{"formula": "InAlP2", "sg": "P-4m2", "case": "As on In's site", "xc": "r2SCAN", "Q_Bader(As), q = +2 [e]": 0.29, "Q_Bader(As), q = +1 [e]": 0.35, "Q_Bader(As), q = 0 [e]": 0.39, "Q_Bader(As), q = -1 [e]": 0.22, "Q_Bader(As), q = -2 [e]": -0.02}